Computed values

According to r²SCAN, the (11-20) surface of Nb4C2SiGe (P-6m2) (4.8 Å film) has an electronic density of states near the Fermi level (within about 0.2 eV) of 0.356 states/eV per atom. At the GGA-PBEsol level, a neutral fluorine interstitial (F_i) in In3AlAs2Sb2 (Amm2, No. 38) (32-atom cell, from the pure elements) shows a ΔEf of -3.18 eV.